| Crystal | Symmetry | Method | Result |
|---|---|---|---|
| L12-ordered Fe$_3$Pt | - | r²SCAN | average QTAIM charge of Fe 0.44 e; average QTAIM charge of Pt -1.32 e |
| Sr6Cu(CN2)2N3 | P21/c | r²SCAN | average QTAIM charge of Sr 1.47 e; average QTAIM charge of Cu 0.07 e; average QTAIM charge of C 1.58 e; average QTAIM charge of N -1.72 e |
| K$_3$SnTe$_3$ | P2$_1$/c | r2SCAN+rVV10 | average QTAIM charge of K 0.80 e; average QTAIM charge of Sn 0.60 e; average QTAIM charge of Te -1.00 e |
| ScPd$_2$Al | P4/mmm | r²SCAN | average QTAIM charge of Sc 1.60 e; average QTAIM charge of Pd -1.61 e; average QTAIM charge of Al 1.61 e |
| NaC2O3N2H3 | P21/m | r²SCAN | average QTAIM charge of Na 0.89 e; average QTAIM charge of C 0.56 e; average QTAIM charge of O -0.74 e; average QTAIM charge of N -0.35 e; average QTAIM charge of H 0.30 e |
| Hg$_3$GeTe$_2$F$_6$ | P$\bar{3}$m1 | r2SCAN+rVV10 | average QTAIM charge of Hg 0.40 e; average QTAIM charge of Ge 2.79 e; average QTAIM charge of Te 0.31 e; average QTAIM charge of F -0.77 e |
| MgNi$_2$O$_4$ | I4$_1$/a | r2SCAN+U | average QTAIM charge of Mg 1.75 e; average QTAIM charge of Ni 1.47 e; average QTAIM charge of O -1.17 e |
| In$_2$Ga$_3$ | R$\bar{3}$m | r²SCAN | average QTAIM charge of In 0.14 e; average QTAIM charge of Ga -0.09 e |
| BaLaAlSe$_4$ | P2$_1$/m | r2SCAN+rVV10 | average QTAIM charge of Ba 1.50 e; average QTAIM charge of La 1.88 e; average QTAIM charge of Al 2.24 e; average QTAIM charge of Se -1.40 e |
| Hf$_3$NbGa$_2$ | Cmmm | r²SCAN | average QTAIM charge of Hf 0.96 e; average QTAIM charge of Nb -0.30 e; average QTAIM charge of Ga -1.29 e |
| SrY$_2$Ir$_9$ | R$\bar{3}$m | r²SCAN | average QTAIM charge of Sr 1.37 e; average QTAIM charge of Y 1.79 e; average QTAIM charge of Ir -0.55 e |
| Ti3Fe5As4 | Pm | r²SCAN | average QTAIM charge of Ti 1.35 e; average QTAIM charge of Fe 0.24 e; average QTAIM charge of As -1.31 e |